DFT results

Na2MoTe4O12 (space group C2/c); r²SCAN; electron effective mass at 12° from c*: 3.5 m_0; m_e* along b: 4.3 m_0; m_e* (12° from [100]): 20 m_0
C6H18ClN3O7S (space group P31c, #159); r2SCAN+rVV10; in-plane (ab) electron effective mass: 0.50 m_0; electron effective mass along the c axis: 0.63 m_0